Relaxed structures from a DFT study of 4H-SiC (P63mc) with S on 6.25% of the C sites (3.0×10²¹ cm⁻³); periodic array of neutral dopants, site beside 4 Si (hexagonal), at the undoped r2SCAN lattice

They can include metastable forms, forms that only their symmetry keeps from distorting, and reference structures, such as a clean host or a free molecule. Many lattices were held, and may come from another functional.

A doped cell (Si16C15S), relaxed in r2SCAN on the undoped crystal's lattice:
{"group": "P3m1", "cell": {"a": 6.156, "c": 10.077}, "sites": [["C", "1a", 0, 0, 0.1841], ["C", "1a", 0, 0, 0.6862], ["C", "1b", "1/3", "2/3", 0.9382], ["C", "3d", 0.0023, 0.5011, 0.1842], ["C", "3d", 0.1616, 0.3233, 0.4323], ["C", "3d", 0.3325, 0.1663, 0.938], ["C", "3d", 0.5012, 0.0025, 0.6945], ["S", "1c", "2/3", "1/3", 0.4443], ["Si", "1a", 0, 0, 0.4981], ["Si", "1a", 0, 0, 0.9989], ["Si", "1b", "1/3", "2/3", 0.7503], ["Si", "1c", "2/3", "1/3", 0.2316], ["Si", "3d", 0.002, 0.501, 0.9972], ["Si", "3d", 0.0729, 0.5364, 0.5151], ["Si", "3d", 0.1655, 0.3309, 0.2477], ["Si", "3d", 0.3333, 0.1667, 0.7512]]}

A doped cell (Si16C15S), relaxed in r2SCAN on the undoped crystal's lattice:
{"group": "P3m1", "cell": {"a": 6.156, "c": 10.077}, "sites": [["C", "1a", 0, 0, 0.687], ["C", "1b", "1/3", "2/3", 0.9373], ["C", "1c", "2/3", "1/3", 0.4376], ["C", "3d", 0.1669, 0.3337, 0.4431], ["C", "3d", 0.3353, 0.1677, 0.9338], ["C", "3d", 0.5002, 0.0003, 0.6879], ["C", "3d", 0.5061, 0.0122, 0.181], ["S", "1a", 0, 0, 0.1921], ["Si", "1a", 0, 0, 0.4996], ["Si", "1a", 0, 0, 0.98], ["Si", "1b", "1/3", "2/3", 0.7499], ["Si", "1c", "2/3", "1/3", 0.2479], ["Si", "3d", 0.2042, 0.4085, 0.2628], ["Si", "3d", 0.3344, 0.1672, 0.7477], ["Si", "3d", 0.5004, 0.0009, 0.9981], ["Si", "3d", 0.5005, 0.001, 0.5027]]}
